optB88-vdW//r2SCAN+rVV10 run on amorphous Si3N4 with surface densities of 4.3 NH2 and 4.3 NH per nm², tricarbonyl(2,3-dimethylbutadiene)ruthenium adsorbed on a full inhibitor layer of acetic acid (bound by AcOH + NH2* → C2H3O2* + NH3; 4.3 per nm²), less one molecule per cell,, 1.16 nm² cell (remark: not checked against measurements; one patch of a glass that a learned potential made; the slab has a lower form) finished: ΔE_ads for the molecularly adsorbed state (negative = stable) = -0.95 eV
r2SCAN+rVV10 run on clean (110) facet of W, (diisopropylamino)silane adsorbed on a full inhibitor layer of (dimethylamino)trimethylsilane (bound by SiMe3(NMe2) → SiC5H14N* + ½ H2; 2.0 per nm²), less one molecule per cell,, 1.48 nm² cell (remark: not checked against measurements) finished: ΔE_ads for the molecularly adsorbed state (negative = stable) = -3.63 eV
rev-vdW-DF2//r2SCAN+rVV10 run on bare TiN(100) surface, MoO2Cl2 adsorbed on a full inhibitor layer of butanal (bound by butanal → C4H7O* + ½ H2; 5.6 per nm²), 1.78 nm² cell (remark: not checked against measurements; it binds more strongly between the inhibitors; its electronic state is in doubt) finished: ΔE_ads for the molecularly adsorbed state (negative = stable) = -0.52 eV
optB88-vdW//r2SCAN+rVV10 run on methylated amorphous SiO2 (a model of SiOCH), with 2.8 Si-CH3 and 1.4 OH per nm², carrying the product of O-H* + Ru(EtCp)(dmpd) → O-Ru(EtCp)* + Hdmpd, H2 adsorbed, 1.45 nm² cell (remark: not checked against measurements; one patch of a glass that a learned potential made; the precursor's own reaction is doubtful; the slab may have a lower form) finished: ΔE_ads for the molecularly adsorbed state (negative = stable) = -0.38 eV
rev-vdW-DF2//r2SCAN+rVV10 run on bare Ru(0001), (cyclopentadienyl)tris(dimethylamido)hafnium adsorbed on a full inhibitor layer of isopropanol (bound by iPrOH → C3H7O* + ½ H2; 3.8 per nm²), less one molecule per cell,, 1.57 nm² cell (remark: not checked against measurements) finished: ΔE_ads for the molecularly adsorbed state (negative = stable) = -1.07 eV
r2SCAN+rVV10 run on OH-terminated amorphous HfO2 (6.7 OH nm⁻²), HfCl4 adsorbed on a full inhibitor layer of butylphosphonic acid (bound by BuPO3H2 + OH* → PC4H10O3* + H2O; 3.3 per nm²), less one molecule per cell,, 1.19 nm² cell (remark: not checked against measurements; includes a rearrangement of the surface; one patch of a glass that a learned potential made) finished: ΔE_ads for the molecularly adsorbed state (negative = stable) = -1.84 eV
rev-vdW-DF2//r2SCAN+rVV10 run on bare Cu(111), RuO4 adsorbed on a full inhibitor layer of ethanethiol (bound by EtSH → C2H5S* + ½ H2; 6.1 per nm²), less one molecule per cell,, 1.48 nm² cell (remark: not checked against measurements; the inhibitors move aside, over an unknown barrier) finished: ΔE_ads for the molecularly adsorbed state (negative = stable) = -2.25 eV
rev-vdW-DF2//r2SCAN+rVV10 run on OH-terminated amorphous Al2O3 (7.2 OH nm⁻²), MoCl5 adsorbed on a full inhibitor layer of ethanol (bound by EtOH + OH* → C2H5O* + H2O; 5.4 per nm²), 1.11 nm² cell (remark: not checked against measurements; one patch of a glass that a learned potential made; the slab has a lower form) finished: ΔE_ads for the molecularly adsorbed state (negative = stable) = -0.80 eV